Simulation summary

Within ωB97M-V/SMD//B3LYP-D4, cleavage of the Hf–O bond of Hf(OSiH$_3$)$_2$(OH)–OSiH$_3$, a molecular model of hafnium silicate, by HF together with H$_3$O⁺ in water (explicit solvation by 3 further H2O, 1 mol/L etchant with its constituents already together, a pathway other than the lowest identified, initiated by coordination of the new group to the metal) (remark: this method missed its lab check; the metal has fewer neighbors than in many solids, so may react far more easily than its film; the metal may hold too few waters; ωB97M-V's barriers on metals are below measured ones; forms with a further bridge, which can be much lower, were left out) is found to have a Gibbs free energy of activation ΔG‡ at 25 °C for the greatest climb from the reactants or any previously reached minimum of 30.6 kJ/mol.

Within ωB97M-V/SMD//B3LYP-D4, the splitting of the silicon–hydrogen bond of Si(SiH$_3$)$_3$–H (a cluster mimicking silicon) by HF dissolved in water (2 extra explicit H2O, [etchant] = 1 M, associative pathway) (remark: this method missed its lab check) is found to have a Gibbs free energy of activation ΔG‡ at 25 °C for the greatest climb from the reactants or any previously reached minimum of 134.1 kJ/mol, a log10 of the per-bond transition state theory rate in s⁻¹ at 25 °C in 1 M etchant of -10.7 and a common logarithm of the per-bond second-order rate constant k$_2$ in L mol⁻¹ s⁻¹ (Eyring theory, 25 °C, infinite dilution) of -10.7.